a-SiO2 terminated by OH at an areal density of 4.1 nm⁻², band of the antisymmetric C-H stretch of CH3 bonded to C (2 modes per cell) at the reacting site after the step O-H* + O-Si(nPr)Cl2* → (O)2Si(nPr)Cl* + HCl (earlier: Si(nPr)Cl3 binds at O-H and loses Cl as HCl), simulation cell of 1.5 nm² by rev-vdW-DF2 (remark: not checked against measurements; one small patch, and a learned potential made the glass; the product may have lower forms) -> absolute IR intensity A per cell (E-field perpendicular to the surface) 3.7 km/mol